First-principles data

1. low-density non-crystalline InGaZnO₄ (mass density 5.24 g/cm³), O atom (bonded to 2 In and 1 Ga; to 2 In and 2 Ga without the defect; 3.84 Å from the defect) at interstitial H (charge -1; as H on metal; nearest metals Zn at 1.6 Å, Zn at 1.7 Å, Ga at 3.0 Å, In at 3.1 Å and Zn at 3.1 Å): LAK on r2SCAN geometries (remark: such values missed their lab check; a learned potential made the glass; usually not the lowest form at this charge; includes a lasting rearrangement of the glass) ¹⁷O quadrupole coupling constant (C_Q) -2.54 MHz
2. CH₃CHCH₂ on Al/Sc-terminated Al₃Sc(111): optB88-vdW//rev-vdW-DF2 (remark: the same calculation in rev-vdW-DF2 missed its lab check) surface binding energy of the adsorbate, Eb (negative if bound) -0.86 eV, formation energy referenced to gas-phase CH₄ and H₂ 1.94 eV
3. gaseous PHCl⁻, singlet, anion of: chlorohydridophosphorus: ωB97X-D3(BJ) P–H interatomic distance 1.426 Å, P–Cl interatomic distance 2.179 Å, θ(Cl–P–H) 93 °
4. a-Si₃N₄ with 4.3 NH₂/nm² and 4.3 NH/nm², reaction [C2F3O2]* + MoCl5 → Cl* + [C2F3O2]MoCl4 at a full inhibitor layer of CF3COOH (bound by CF3COOH + NH2* → C2O2F3* + NH3; 3.4 per nm²), 1.16 nm² surface unit cell: r2SCAN+rVV10 (remark: one patch of a glass that a learned potential made; the slab has a lower form) reacting Mo–O bond distance at the saddle point 2.28 Å, reacting Cl–Si bond distance at the saddle point 2.45 Å, reacting Mo–Cl bond distance at the saddle point 2.37 Å, reacting O–Si bond distance at the saddle point 2.18 Å
5. amorphous In-Ga-Zn-O (In:Ga:Zn = 4:2:3), In atom (bonded to 5 O; 3.77 Å from the defect) at an O vacancy (charge 0; the missing O was bonded to 3 In and 1 Zn; nearest metals In at 1.7 Å, In at 2.1 Å, Zn at 2.4 Å, In at 2.7 Å and Zn at 3.1 Å): DFT-r2SCAN (remark: not checked against measurements; a learned potential made the glass; it may ionize in a larger cell; with the core hole its sign may differ) ΔEB(In 1s, initial state) with respect to the pristine-film In average -0.07 eV, initial-state ΔBE(In 1s) vs. the same atom without the defect 0.15 eV
6. gas-phase dissociation CoCl2(py) → CoCl(py) + Cl, py: pyridine: PBE0-D3(BJ)//ωB97X-D3(BJ) (remark: not checked against measurements) bond dissociation energy (BDE) at 0 K 3.83 eV
7. Ir_3/Cl:Si(100)-(2×1), each dimer atom singly Cl-capped, most stable isomer identified, with any surface reaction: r2SCAN+rVV10 (remark: this method missed its lab check; an atom lies within the surface; may include a change of the surface itself; includes the cost of raising sunken adatoms to the surface; it reacts with the surface, and a lower structure may well be missing) Eb/n relative to isolated adatoms (positive = attractive) 0.49 eV
8. second transition state in the aqueous cleavage of the Si-H bond of SiH(SiH3)2-H (a cluster model of silicon) by HF, 3 further explicit waters, etchant at 1 mol/L, associative path; at this point: Si-H breaks and H transfer: B3LYP-D4/C-PCM Si(central)–H(leaving) bond length 1.824 Å, magnitude of the imaginary wavenumber 606 cm⁻¹